First-principles data

Formula & Symmetry & Case & Theory & Remark & Result \\
\hline
Ir-Zn compound Ir$_4$Zn$_5$ & I4/mmm & (110) surface plane, 22.5 Å thick film & r2SCAN & - & surface energy 2.4 J/m² \\
strontium iron tantalum oxide Sr$_2$FeTaO$_6$ & Fm-3m & - & SOGGA & not the ground state; doubtful: the moment doesn't fit the electron count, so bands are partly filled on this k-mesh & largest spin moment on one atom 3.904 μB \\